Q: What does r2SCAN-D4//ωB97X-D3(BJ) give for dissociative electron attachment to gas-phase ZrOI yielding ZrO⁻ + I (remark: not checked against measurements)?
A: The thermochemical threshold energy at 0 K is 2.45 eV.

Q: What does r²SCAN give for an H atom (neighbours Ga at 1.56 Å (which has 3 O); nearest O at 2.65 and 2.73 Å) at interstitial H (charge -1; as H on metal; nearest metals Ga at 1.6 Å, Zn at 2.4 Å, Ga at 3.3 Å, Zn at 3.4 Å and Zn at 3.5 Å) in low-density a-InGaZnO₄ (ρ = 4.75 g/cm³) (remark: such values missed their lab check, which had only other elements; a learned potential made the glass; usually not the lowest form at this charge)?
A: The quadrupole coupling C_Q of ²H is 0.069 MHz and the field-gradient asymmetry η is 0.10.

Q: What does ωB97X-D3(BJ) give for the gas-phase reaction MoO2Br2 + Si(NH2)4 → MoO2(NHSi(NH2)3)Br + HBr (second reactant: a molecular model of an amino group; surface modeled: silicon nitride) (remark: the new group bends back onto the metal, which a surface may not allow)?
A: The Mo-N distance (new bond in the first product) is 1.96 Å, the Mo-N Mayer bond order (new bond in the first product) is 0.96 and the Hirshfeld charge on the Mo in the first product is 0.85 e.

Task: estimate the r2SCAN+rVV10//rev-vdW-DF2 result for *CH₃CO → *CH₃C + *O on the Ni/Si-terminated NiSi(111) facet (remark: the same calculation in rev-vdW-DF2 missed its lab check).
Answer: activation barrier from the adsorbed reactant 0.60 eV

Task: estimate the r2SCAN-D4//ωB97X-D3(BJ) result for the gas-phase dissociative ionization e⁻ + AcOtBu → (CH3)3COC(O)CH2⁺ (rearranged) + H + 2 e⁻ (parent molecule: tert-butyl acetate).
Answer: thermochemical threshold energy at 0 K 11.91 eV

Task: estimate the ωB97M-V/SMD//B3LYP-D4 result for hydrolysis of the Si–N bond in the silicon nitride cluster model Si(NH₂)₂(OH)-NH₂ by water in aqueous solution (extra explicit H2O: 3, medium: pure water, mechanism: associative) (remark: this method missed its lab check).
Answer: Gibbs energy of the reactant complex relative to the separated reactants (25 °C) 11.2 kJ/mol, Gibbs energy of the first transition state relative to the separated reactants (Si-O forms and 2 H transfers, 25 °C) 59.4 kJ/mol, Gibbs energy of the intermediate relative to the separated reactants (adduct, 25 °C) -8.4 kJ/mol, Gibbs energy of the second transition state relative to the separated reactants (Si-N breaks, 25 °C) -2.4 kJ/mol and Gibbs energy of the product complex relative to the separated reactants (25 °C) -62.4 kJ/mol

Q: What does rev-vdW-DF2 give for the surface reaction cyclo[CCCH₂CH₂CHCHCH₂CH₂](ads) → cyclo[CCCH₂CH₂CHCHCH₂CH](ads) + H(ads) on Ru(0001)?
A: The C-H distance in the transition state (breaking bond) is 1.57 Å, the magnitude of the transition state's imaginary frequency (rigid slab) is 934 cm-1, the net Bader charge on the adsorbate in the transition state is -0.95 e and the zero-point correction to the forward barrier is -0.17 eV.

Q: What does r2SCAN+rVV10 give for AlMeCl2 adsorbed on hydroxylated monoclinic ZrO2(-111), with 4.5 bridging OH per nm² (not dissociated, surface concentration 0.75E14 cm-2) (remark: a bond of the surface opens)?
A: The deformation energy of the surface is 1.66 eV, the deformation energy of the adsorbate is 2.18 eV, the interaction energy of the deformed adsorbate and surface is -7.18 eV and the nonlocal dispersion term of the adsorption energy is -0.41 eV.

Q: What does r²SCAN give for cubic titanium nitride (space group Fm-3m) (sheared along [1-10] on the (110) plane with hydrostatic pressure held at 4 GPa, remaining stresses relaxed, stress and strain referenced to the hydrostatically compressed crystal)?
A: The lowest phonon frequency (over a small supercell's wavevectors without the translations, negative if imaginary, at 10.5% shear strain) is 2.32 THz.

Task: estimate the HSE06 ΔSCF on r2SCAN+rVV10 geometries result for a C atom (in C4H10AlO4; bonded to 3 H and C; one of 2 alike) of the adsorbed product of the step O-AlMe(OiPr)* + O3 → O-Al(OiPr)(CH2-OOOH)* (earlier: AlMe2(OiPr) monomer binds at O-H and loses Me as CH4) on α-cristobalite SiO2(101) with 4.9 single silanols per nm² (coverage 0.61 per nm²) (remark: not checked against measurements; the product may have lower forms).
Answer: core-level C 1s binding-energy shift (relative to C bonded to 3 H and C in gaseous AlMe2(OiPr)) -0.32 eV

Q: What does PBEsol + Landauer transport give for the Si-doped Σ13 (431)[-111] symmetric tilt grain boundary of bcc Mo (occupying Mo lattice sites, 0.99 solutes per nm²) (remark: the same calculation in r2SCAN missed its lab check on pure metals' clean boundaries; may not be converged)?
A: The specific resistance added to the clean boundary's is 0.076 fΩ m², the specific resistance is 0.847 fΩ m², the mean electron reflection probability is 51.0 % and the Landauer conductance per area is 0.6022 ×10¹⁵ S/m².

Q: What does LDA on r2SCAN+rVV10 geometries give for a free-standing (112) film of 8 cation layers cut from tetragonal (P42/nmc) HfO2 (indexed on a 3.6 × 3.6 × 5.2 Å cell, with 3 H2O taken up on each face per 36 Å² cell) (remark: not checked against measurements; it may have no barrier to the lower form; some molecules are loosely bound and turn easily; sensitive to the arrangement of H; only metastable)?
A: The magnitude of the difference between its faces' vacuum levels is 0.00 eV.